Computed values

Crystal  Space group  Theory  Remark  Result
trirutile O6Sb2Zn  -  r2SCAN + SOC  -  undoped Seebeck coefficient at 900 K in the density-of-states scattering model -868 uV/K
gallium sulfide (Ga2S3)  Cm  r2SCAN + SOC  -  undoped Seebeck coefficient at 900 K in the density-of-states scattering model -973 uV/K
Cd5TeS4  I-4m2  HSE06 + SOC  -  undoped Seebeck coefficient at 600 K in the density-of-states scattering model -1013 uV/K
Sn2As2Te5  P-3m1  r2SCAN + SOC  The undoped crystal's own electrons and holes change the coefficient by 10 μV/K or more up to 10¹⁹ per cm³ at 300 K, up to 10²⁰ at 600 K and up to 10²⁰ at 900 K, and the second set's often at heavier doping and lower temperature too. Those values hang on the gap, and on giving electrons and holes the same relaxation time. r2SCAN usually makes a gap too narrow  undoped Seebeck coefficient at 300 K in the density-of-states scattering model 15 uV/K
AgAuSe3Te  P21/m  r2SCAN + SOC  The undoped crystal's own electrons and holes change the coefficient by 10 μV/K or more up to 10¹⁹ per cm³ at 300 K, up to 10²⁰ at 600 K and up to 10²⁰ at 900 K, and the second set's often at heavier doping and lower temperature too. Those values hang on the overlap, and on giving electrons and holes the same relaxation time. r2SCAN can close a real gap. HSE06 gives these bands a gap of 0.28 eV  undoped Seebeck coefficient at 600 K in the density-of-states scattering model 5 uV/K
AlC2Ta3 MAX phase  -  HSE06 + SOC  -  undoped Seebeck coefficient at 300 K in the density-of-states scattering model -8 uV/K
sodium platinum oxide (Na2PtO3)  Fddd  r2SCAN + SOC  -  undoped Seebeck coefficient at 900 K in the density-of-states scattering model -894 uV/K
AsGeSe  C2/m  HSE06 + SOC  -  undoped Seebeck coefficient at 600 K in the density-of-states scattering model -58 uV/K; undoped Seebeck coefficient at 900 K in the density-of-states scattering model -57 uV/K
AuCu2S4Sb  I-42m  HSE06 + SOC  -  undoped Seebeck coefficient at 300 K in the density-of-states scattering model -532 uV/K; undoped Seebeck coefficient at 600 K in the density-of-states scattering model -255 uV/K; undoped Seebeck coefficient at 900 K in the density-of-states scattering model -168 uV/K
barium magnesium bismuth antimonide (Ba2MgBiSb)  Cmc21  r2SCAN + SOC  The undoped crystal's own electrons and holes change the coefficient by 10 μV/K or more up to 10¹⁸ per cm³ at 900 K, and the second set's often at heavier doping and lower temperature too. Those values hang on the gap, and on giving electrons and holes the same relaxation time. r2SCAN usually makes a gap too narrow. HSE06 gives these bands a gap of 0.82 eV  undoped Seebeck coefficient at 300 K in the density-of-states scattering model -197 uV/K
potassium yttrium telluride (KYTe2)  R-3m  r2SCAN + SOC  -  undoped Seebeck coefficient at 600 K in the density-of-states scattering model 771 uV/K
antiperovskite Ca3OSn  -  r2SCAN + SOC  The undoped crystal's own electrons and holes change the coefficient by 10 μV/K or more up to 10¹⁸ per cm³ at 300 K, up to 10¹⁹ at 600 K and up to 10¹⁹ at 900 K, and the second set's often at heavier doping and lower temperature too. Those values hang on the gap, and on giving electrons and holes the same relaxation time. r2SCAN usually makes a gap too narrow. HSE06 gives these bands a gap of 0.23 eV  undoped Seebeck coefficient at 300 K in the density-of-states scattering model 29 uV/K; undoped Seebeck coefficient at 600 K in the density-of-states scattering model 22 uV/K; undoped Seebeck coefficient at 900 K in the density-of-states scattering model 21 uV/K
indium gallium nitride (InGa3N4)  P3m1  HSE06 + SOC  -  undoped Seebeck coefficient at 900 K in the density-of-states scattering model -1013 uV/K
calcium magnesium telluride (CaMgTe2)  R-3m  HSE06 + SOC  -  undoped Seebeck coefficient at 900 K in the density-of-states scattering model -292 uV/K
lead niobium sulfide (PbNb3S6)  P63/mcm  r2SCAN + SOC  The undoped crystal's own electrons and holes change the coefficient by 10 μV/K or more up to 10²¹ per cm³ at 300 K, up to 10²¹ at 600 K and up to 10²¹ at 900 K, and the second set's often at heavier doping and lower temperature too. Those values hang on the overlap, and on giving electrons and holes the same relaxation time. r2SCAN can close a real gap. HSE06 gives these bands no gap  undoped Seebeck coefficient at 900 K in the density-of-states scattering model 0 uV/K
C11H9CuIN3O  P-1  r2SCAN + SOC  The undoped crystal's own electrons and holes change the coefficient by 10 μV/K or more up to 10¹⁹ per cm³ at 900 K, and the second set's often at heavier doping and lower temperature too. Those values, of which some even have their sign reversed, hang on the gap, and on giving electrons and holes the same relaxation time. r2SCAN usually makes a gap too narrow. HSE06 gives these bands a gap of 2.62 eV; The holes are so heavy that they may hop rather than move in bands, which the calculation assumes  undoped Seebeck coefficient at 600 K in the density-of-states scattering model -1136 uV/K
CaMg5Bi4  P-3m1  r2SCAN + SOC  The undoped crystal's own electrons and holes change the coefficient by 10 μV/K or more up to 10¹⁹ per cm³ at 300 K, up to 10²⁰ at 600 K and up to 10²⁰ at 900 K, and the second set's often at heavier doping and lower temperature too. Those values, of which some even have their sign reversed, hang on the gap, and on giving electrons and holes the same relaxation time. r2SCAN usually makes a gap too narrow. HSE06 gives these bands no gap  undoped Seebeck coefficient at 600 K in the density-of-states scattering model 19 uV/K; undoped Seebeck coefficient at 900 K in the density-of-states scattering model -2 uV/K
BCuHg2Se4  I-4  HSE06 + SOC  -  undoped Seebeck coefficient at 300 K in the density-of-states scattering model -1061 uV/K; undoped Seebeck coefficient at 600 K in the density-of-states scattering model -521 uV/K; undoped Seebeck coefficient at 900 K in the density-of-states scattering model -333 uV/K
tungsten molybdenum sulfide (WMoS4)  P-3m1  HSE06 + SOC  -  undoped Seebeck coefficient at 600 K in the density-of-states scattering model 626 uV/K
BaCa2BiAs  P4mm  HSE06 + SOC  -  undoped Seebeck coefficient at 900 K in the density-of-states scattering model -763 uV/K
rubidium phosphide (Rb2P3)  Fmmm  HSE06 + SOC  -  undoped Seebeck coefficient at 600 K in the density-of-states scattering model -23 uV/K; undoped Seebeck coefficient at 900 K in the density-of-states scattering model 156 uV/K
magnesium niobium oxide (MgNb2O4)  Pbcm  HSE06 + SOC  -  undoped Seebeck coefficient at 900 K in the density-of-states scattering model 1029 uV/K
sulvanite-type Cu3Se4V  -  HSE06 + SOC  -  undoped Seebeck coefficient at 900 K in the density-of-states scattering model 926 uV/K
hafnium rhodium boride (HfRh3B)  Pm-3m  HSE06 + SOC  -  undoped Seebeck coefficient at 300 K in the density-of-states scattering model -234 uV/K; undoped Seebeck coefficient at 600 K in the density-of-states scattering model -145 uV/K; undoped Seebeck coefficient at 900 K in the density-of-states scattering model -108 uV/K